Hg<sub>Au</sub> in FrAuSe (Cmcm) (12.5% Hg doping) was studied in r²SCAN, where its lattice constant a equals 7.398 Å, its lattice constant b equals 8.910 Å, its lattice constant c equals 7.130 Å, its mean distance from the doped site to its 2 nearest neighbours equals 2.803 Å and its change in volume per atom equals 1.201 %.
Neutral v<sub>Sn</sub> (5-fold site) in Sr<sub>3</sub>Pd<sub>4</sub>Sn<sub>7</sub> (P-1) (28-atom supercell, referenced to the pure elements) was studied in PBEsol, where its formation energy equals 1.65 eV.
Within MS2, a sheet of Hf2S2TeSe (remark: doubtful: it includes the strain energy of another functional's geometry) is found to have an energy of mixing from HfSTe and HfSSe as such sheets of 2.364 meV/atom.
A sheet of Sn<sub>3</sub>ZnO<sub>4</sub> (Amm2) (2-layer stack) was studied in rVV10, where its mean electron effective mass equals 0.50 electron masses.
BaSr<sub>2</sub>FeSn<sub>2</sub>O<sub>9</sub> (P-3m1) was studied in r²SCAN+rVV10, where its net magnetic moment equals 0.27 μB per atom.
Neutral v<sub>Co</sub> (next to 4 Al and 4 Ga) in Co<sub>4</sub>GaAl<sub>3</sub> (Pmmm) (32-atom supercell, referenced to the pure elements) was studied in LDA (remark: doubtful: it includes the strain energy of another functional's geometry), where its formation energy equals 0.76 eV.
Within rVV10, Hf<sub>2</sub>PtSe<sub>4</sub>Te<sub>2</sub> (Cm) is found to have a lowest optical phonon at the zone centre (negative if imaginary) of 11.42 cm⁻¹.
Within HSE06, the (001) surface of Sc2MoO6 (P42/mnm) (13.9 Å film) is found to have a theoretical band gap of 3.11 eV.